First-principles data

## Zn2Cu7Y3 (R-3m, #166)
r²SCAN results
elastic constant (C11): 152 GPa
elastic constant (C12): 80.1 GPa
elastic constant (C13): 71.4 GPa
elastic constant (C33): 176 GPa
elastic constant (C44): 43.3 GPa
elastic constant (C14): 3.2 GPa

## Sc3CSbN (P-3m1, #164)
r²SCAN results
electrons per atom (filled shells, Sb 5p): 3.6
band centre from the Fermi level (filled shells, Sb 5p): -3.36 eV
electrons per atom (filled shells, N 2p): 4.3
band centre from the Fermi level (filled shells, N 2p): -4.25 eV